crystal; functional; remark; thermodynamic threshold energy at 0 K [eV]
gas-phase electron-impact dissociative ionization SeH + e⁻ → H⁺ + Se + 2e⁻; CCSD(T)//ωB97X-D3(BJ); not checked against measurements; 16.76